With r2SCAN+rVV10, we obtain for the band of the twist of CH2 bonded to C and Si (mixed with the rock of CH3 bonded to C; the lower in wavenumber of 2 such; one mode per cell) at the reacting site after the step Si-H* + Si(nPr)Cl3 → Si-Si(nPr)Cl2* + HCl on Si(100)-(2×1), with one H on each dimer atom (1.2 nm² cell) (remark: the product may have lower forms) a share of the named motion in the band of 48 %.

With r2SCAN+rVV10, we obtain for the band of the Si-O stretch of OH bonded to Si (mixed with the motion of the slab's own bonds; the lower in wavenumber of 2 such; one mode per cell) at the reacting site before the step O-H* + SiHCl3 → O-SiHCl2* + HCl on amorphous SiO2 with 4.1 OH per nm² (1.5 nm² cell) (remark: one small patch, and a learned potential made the glass; less sure, as it couples to atoms that were held) a share of the named motion in the band of 60 %.

With r2SCAN+rVV10, we obtain for the band of the rock of CH3 bonded to Si (mixed with the antisymmetric Si-C stretch of CH3 bonded to Si; the 2nd highest in wavenumber of 3 such; 2 modes per cell) at the reacting site after the step O-H* + SiMe3(NMe2) → O-SiMe3* + HNMe2 on hydroxylated (-111)-oriented monoclinic HfO2 surface with 2.3 × 10¹⁴ terminal and 2.3 × 10¹⁴ bridging OH per cm² (lateral cell size 1.3 nm²) (remark: the product may have lower forms) a share of the named motion in the band of 64 %.

Calculations on the band of the skeletal bend at C bonded to two C and N (mixed with the skeletal bend at CH bonded to two C and Ru; the 3rd highest in wavenumber of 3 such; one mode per cell) at the reacting site after the step aniline → NHPh* + H* (aniline dissociates at a bond to H) on bare Ru(0001) surface (lateral cell size 1.0 nm²) with r2SCAN+rVV10 (remark: the product may have lower forms) yield a share of the named motion in the band of 44 %.

Calculations on the band of the twist of CH2 bonded to C and N (3 modes per cell) at the reacting site after the step Ge-H* + Hf(NEtMe)4 → Ge-Hf(NEtMe)3* + HNEtMe on Ge(100)-(2×1), with one H on each dimer atom (1.3 nm² cell) with r2SCAN+rVV10 (remark: the product may have lower forms) yield a share of the named motion in the band of 68 %.

With r2SCAN+rVV10, we obtain for the band of the bend of SiH bonded to three N (the lower in wavenumber of 2 such; 15 modes per cell) on β-Si3N4(0001) with 6.0 Si-H and 6.0 NH per nm² (lateral cell size 1.5 nm²) a share of the named motion in the band of 77 %.

Calculations on the band of the antisymmetric Al-O stretch of OH bonded to two Al (mixed with the skeletal bend at Al bonded to six O; bend of OH bonded to two Al; one mode per cell) at the reacting site after the step O-H* + O-HfCl3* → (O)2HfCl2* + HCl (earlier: HfCl4 binds at O-H and loses Cl as HCl) on hydroxylated α-Al2O3(0001) surface with 15.3 bridging OH groups per nm² (lateral cell size 1.4 nm²) with r2SCAN+rVV10 (remark: the product may have lower forms; less sure, as it couples to atoms that were held) yield a share of the named motion in the band of 27 %.

Calculations on the band of the scissor of NH2 bonded to Al and Hf (mixed with the scissor of NH2 bonded to Al; one mode per cell) at the reacting site after the step N-H* + HfCl4 → N-HfCl3* + HCl on (10-10) surface of AlN with one NH2 group bonded to each outermost aluminum and one hydrogen atom to each outermost nitrogen (lateral cell size 0.9 nm²) with r2SCAN+rVV10 (remark: noisy force constants; the product may have lower forms) yield a share of the named motion in the band of 55 %.